DFT results

PBEsol + Landauer transport gives the Σ53 (720)[001] symmetric tilt grain boundary in fcc Al (remark: the same calculation in r2SCAN missed its lab check) an area-normalized resistance of 0.295 fΩ m², an average electron reflection coefficient of 31.0 % and a Landauer–Büttiker conductance per unit area of 1.049 ×10¹⁵ S/m².
LAK on r²SCAN geometries predicts that an O atom (bonded to 2 Ga and 1 Zn; 3.88 Å from the defect) at interstitial H (charge -1; as a hydroxyl; nearest metals In at 2.4 Å, Zn at 2.5 Å, Ga at 2.6 Å, Zn at 2.9 Å and In at 3.0 Å) in a-InGaZnO4 (remark: such values missed their lab check; a learned potential made the glass; the structure isn't a minimum in HSE06; it may ionize in a larger cell; metals trap two of the electrons, and in HSE06 such forms are almost never as stable as charge +1) has an oxygen-17 quadrupolar coupling C_Q of 4.96 MHz.
r²SCAN ΔSCF gives a Sn–H defect pair (Sn(Si)–H(i)) in Si (charge +1, atom: Sn with 1 H at 1.85 Å and 3 Si at 2.50 to 2.52 Å, part of the defect) (remark: such values missed their lab check, which had only other elements; one k-point can split like atoms by about 0.3 eV) a Sn 3d core-level shift with respect to Sn_Si in the 0 charge state of 1.02 eV, an initial-state contribution to the Sn 3d core-level shift relative to substitutional Sn on the Si site in charge state 0 of 0.99 eV and a core-hole screening contribution to the Sn 3d binding-energy shift with respect to substitutional Sn_Si with charge 0 of 0.03 eV.
LAK on r²SCAN geometries predicts that an O atom (bonded to 1 In and 2 Ga; 3.27 Å from the defect) at an O vacancy (charge 0; the missing O was bonded to 1 In, 1 Ga and 2 Zn; nearest metals Ga at 1.6 Å, In at 1.7 Å, Zn at 2.4 Å, Zn at 2.5 Å and Zn at 3.5 Å) in a-In–Ga–Zn–O with cation ratio In:Ga:Zn = 4:1:1 (remark: such values missed their lab check; a learned potential made the glass) has an oxygen-17 quadrupolar coupling C_Q of 4.83 MHz.
r²SCAN-D4//ωB97X-D3(BJ) predicts that the gas-phase dissociative electron attachment e⁻ + HtBu-amd → (CH3)3CNHC(CH2)NC(CH3)3 + H⁻ (parent molecule: N,N'-di-tert-butylacetamidine) (remark: not checked against measurements) has a reaction threshold energy from thermochemistry at 0 K of 3.17 eV.
DFT (r2SCAN) gives interstitial B at the metastable form of the coincidence interface of IrAl(110) with O-terminated α-quartz SiO2(0001) (energetically preferred interstitial site, solute coverage of one atom per 1.27 nm², surface unit cells matched 10:6, relative rotation 0°, 1.4% and -0.6% strain on SiO2) (remark: not checked against measurements; an idealized interface, with no sites tried inside the SiO2; the partner has distorted; the clean interface may be only metastable; the host has moments that may be an artifact) a segregation energy relative to an interstitial site in bulk IrAl (negative = favourable) of -5.73 eV.
LAK predicts that V_O in an W(110)/a-Al2O3/W(110) stack with 6.2 extra O atoms per nm² (within the amorphous Al2O3 layer, d = 3.6 Å from the electrode's outermost plane, interface 2, 3 Al neighbours, 8.8×10¹³ cm^-2) (remark: one site in one model; only metastable here; only its sign was checked against measurements) has a shift of the metal/oxide barrier for electrons (positive toward higher effective work function) of -0.10 eV.
transition-state theory on ωB97M-V//r²SCAN+rVV10 predicts that the reaction O-H* + HfCp2Cl2 → O-Hf(C5H5)Cl2* + CpH (HfCp2Cl2 = dichlorobis(cyclopentadienyl)hafnium) at a full inhibitor layer of (dimethylamino)trimethylsilane (bound by SiMe3(NMe2) + H* → SiC3H9* + C2H7N; 2.5 per nm²), less one molecule per cell, on a-HfO2 (6.7 OH/nm²) (1.19 nm² periodic slab, gas held at 10 Pa) (remark: not checked against measurements; from a constrained structure, not a true saddle; one patch of a glass that a learned potential made; with estimated vibrations) has a log10 of the first-order rate constant for reaction of the adsorbed species, in s⁻¹, at 250 °C of -12.3.
LAK on r²SCAN geometries gives a Ga atom (bonded to 4 O; 3.25 Å from the defect) at interstitial H (charge -1; as a hydroxyl; nearest metals Zn at 2.4 Å, Zn at 2.4 Å, Zn at 2.4 Å, Ga at 2.9 Å and Zn at 2.9 Å) in amorphous Ga-Zn oxide (Ga:Zn = 1:5) (remark: such values missed their lab check; a learned potential made the glass; metals trap two of the electrons, and in HSE06 such forms are almost never as stable as charge +1) a quadrupole interaction constant C_Q of the ⁷¹Ga nucleus of 10.7 MHz.
LC-ωPBE-D3(BJ)/SMD//B3LYP-D4 gives Si–Si bond scission by OH⁻ in water for the silicon model cluster SiH(SiH3)(OH)–SiH3 (associative attack at 1 molar etchant, with 3 more water molecules included explicitly) (remark: this method missed its lab check) a relative Gibbs energy of the pre-reactive complex (25 °C, separated reactants as zero) of -10.2 kJ mol⁻¹, a Gibbs free energy change at 25 °C from the separated reactants to transition state 1 (Si-O bond-forming step) of 42.0 kJ mol⁻¹, a Gibbs energy change from the separated reactants to the first intermediate (adduct) at 25 °C of 20.7 kJ mol⁻¹, a free energy of the second transition state (Si–Si bond breaking) with respect to the isolated reactants at 25 °C of 35.2 kJ mol⁻¹, a ΔG(IM2) relative to isolated reactants (bond cleaved, new group on central atom, T = 25 °C) of 14.0 kJ mol⁻¹ and a Gibbs free energy change at 25 °C from the isolated reactants to the third transition state (transfer of hydrogen) of 15.3 kJ mol⁻¹.
DFT (LDA) predicts that Mg-Zr co-doped wurtzite GaN with 16.7% Mg and 16.7% Zr on the cation sites ((0001) growth plane, -2% biaxial strain, disorder represented by a single quasi-random Ga32Mg8Zr8N48 supercell) (remark: not checked against measurements) has a basal-plane static dielectric constant at fixed strain of 10.78 and a static dielectric constant parallel to c at constant strain, ε∥^S of 12.93.
r²SCAN+rVV10 gives rock-salt Ga0.75Sc0.25N doped with 4.17 at.% In (cation basis) (zero external stress, random alloy modelled by one Ga34Sc12In2N48 SQS) a volume per cation site of 20.01 Å³.
transition-state theory on HSE06-D3(BJ)//r²SCAN+rVV10 predicts that the reaction O-H* + Hf(NO3)4 → O-Hf(NO3)3* + HNO3 on a-TiO2 (4.1 OH/nm²) (1.46 nm² periodic slab, gas held at 10 Pa) (remark: r2SCAN+rVV10 missed its lab check on sticking probabilities; one patch of a glass that a learned potential made) has an Ea(from adsorbed state, 250 °C) in the Arrhenius rate law of 0.72 eV, a log10 of the first-order rate constant for reaction of the adsorbed species, in s⁻¹, at 250 °C of 6.5, a log10(k_−1/s⁻¹) for the reverse step at 250 °C of 11.8 and a log10 of the reaction probability per impingement at T = 250 °C of 0.0.
DFT (PBEsol) predicts that a CoSi2(221) slab (CaF2 type, unreconstructed, vicinal of (111), intact Si-Co-Si terrace layer, 2nd lowest-energy edge (PBEsol, midpoint μ), min. CN = 4 at Si, ΔN_Si = +1 per period vs. bulk + terraces) (remark: not checked against measurements) has a γ_surf (chemical potentials midway between the pure elements' limits) of 2.1 J m-2.
a collision-limit estimate on ωB97M-V//PBE0-D3(BJ) gives the gas-phase reaction P(NMe2)2 → P(NMe2) + NMe2 (remark: not checked against measurements) a log10(k∞,max/s⁻¹) at 200 °C of -10.8, a log10(k∞,max/s⁻¹) at 300 °C of -5.7 and a log10(k∞,max/s⁻¹) at 400 °C of -2.1.
LAK ΔSCF on r²SCAN geometries gives an O atom (bonded to 3 Hf at 2.08 to 2.21 Å; 2.0 Å from the defect's centre; 5.0 Å into the amorphous HfO2 from the electrode's outer plane) at an O vacancy (4.2 Å into the amorphous HfO2 from the electrode's outer plane) in a stack of metal-insulator-metal stack (amorphous HfO2, TiN(001) electrodes, O excess of 5.2 atoms/nm²) (remark: atoms' shifts narrowly missed their lab check; one small model of the interface; the stack has a lower, rebuilt form; includes a wider rearrangement of the stack; the shift's zero is unsure by a few tenths of an eV) an O 1s CLS vs. the mean BE 3–5.5 Å from the metal in defect-free a-HfO2 of 0.16 eV.
r²SCAN+rVV10 predicts that the reaction NMe2* → NMe* + CH3* (ligand's decomposition on a metal; following HNMe2 → NMe2* + H) on bare Ir(111) (1.02 nm² cell) has an activation energy barrier (Ea) of 1.66 eV and a reverse barrier of 1.99 eV.
HSE06 + transition-state theory with a kT/h prefactor predicts that a regular O atom near the interface of amorphous HfO2 on amorphous InGa3Zn2O8 (2.0 Å into the amorphous HfO2 from interface 1, total charge +1, reaction: O-H → H on another O, sought towards the channel's middle) (remark: one path at one site in one model; the reactants have a lower arrangement; not checked against measurements) has a log10 of the ZPE-corrected forward rate constant in s⁻¹ at 125 °C of 10.0 and a log10 of the ZPE-corrected forward rate constant in s⁻¹ at 400 °C of 11.4.
LAK + Boltzmann transport with a constant relaxation time predicts that TlTe in I4/mcm, No. 140 (crystal structure from r2SCAN) (remark: the same calculation in r2SCAN missed its lab check on Hall coefficients for a constant mean free path; without dispersion, so weakly bound layers or chains may lie too far apart; a component's sign depends on the scattering that is assumed; so anisotropic that a polycrystal's value can lie far from the mean) has an ordinary Hall effect (OHE) coefficient in a weak a-axis magnetic field at 295 K (negative for electrons) of -6.71 ×10⁻¹⁰ m³/C, a low-field ordinary RH (295 K, H ∥ c) of 44.3 ×10⁻¹⁰ m³/C and a direction-averaged ordinary low-field Hall coefficient RH at 295 K (negative for electrons) of 10.3 ×10⁻¹⁰ m³/C.
r²SCAN on r²SCAN+rVV10 geometries predicts that a Hf atom (bonded to 4 N, and to Ru of the surface) of intact adsorbed Hf(NMe2)4 on bare Ru(0001) (coverage 0.99 per nm²) has an atoms-in-molecules (AIM) charge on Hf in the ground state of 2.19 e, a q_Bader(Hf) with the core hole (hole charge included) of 2.00 e and a gain in QTAIM electron population of the adsorbate due to the core hole (exaggerates the charge transfer) of 0.98.
DFT (r2SCAN) predicts that Ni segregated at the Σ9 (221)[1-10] symmetric tilt grain boundary in fcc Cu (solute swapped for a Cu atom 1.6 Å from the plane of the boundary, one per 0.77 nm² of boundary area) (remark: this method missed its lab check) has a solute binding energy relative to a substitutional site in bulk Cu, negative if bound of 0.08 eV.
DD-PBE0 on r²SCAN geometries gives an excess Ru atom in non-crystalline Ta3N5 (charge state +1, EF at midgap, averaged over the lowest-energy site of each cell) (remark: not checked against measurements; a learned potential made the glass; charge or spin leaves the guest in some cells; the glass settled further in some cells) an E_sol (ref. free Ru atom) of -6.21 eV.
rev-vdW-DF2 gives *CH3NHCH → *CH3NHC + *H over Mo(110) (remark: not checked against measurements) an energy of reaction with all species adsorbed separately of -0.55 eV.
r²SCAN + T-matrix and Boltzmann transport gives a Zr dopant on an Al site (Zr(Al)) in AlN (defect charge +1, concentration 1e20 cm⁻³, carrier-phonon scattering not included) (remark: this method missed its lab check on dopants that give free carriers; the defect's scattering is probably a little low) a mean phonon scattering rate at 2 THz due solely to defect-induced IFC changes of 0.46 ns⁻¹, a mean phonon scattering rate at 3 THz due solely to defect-induced IFC changes of 2.6 ns⁻¹, a mean phonon scattering rate at 4 THz due solely to defect-induced IFC changes of 10 ns⁻¹, a mean phonon scattering rate at 6 THz due solely to defect-induced IFC changes of 91 ns⁻¹, a mean phonon scattering rate at 8 THz due solely to defect-induced IFC changes of 65 ns⁻¹ and a mean phonon scattering rate at 12 THz due solely to defect-induced IFC changes of 26 ns⁻¹.